Calculations on O3-NaTiO2 with r2SCAN+U yield an incompressibility of 117 GPa.